First-principles data

PBE+D3(BJ) predicts that lithium tellurite (space group Cmm2, No. 35) has a m_h* (harmonic average over directions) of 1.175 m0 and a largest normal-mode wavenumber at the simulation cell's Brillouin-zone center of 758.9 1/cm. RPBE predicts that ilmenite zinc metastannate has a m_h* (harmonic average over directions) of 2.683 m0. LDA gives Sc2InGa3N6 (space group Amm2) a m_h* (harmonic average over directions) of 0.676 m0. PBEsol gives a two-dimensional structure of Sb2O2ClBr (uniaxial strain of +4.8% in the sheet plane, transverse to the shortest primitive vector, no Poisson relaxation) a m_h* (harmonic average over directions) of 0.916 m0 and a σ_2D (uniaxial, tensile positive) of 1.910 N/m.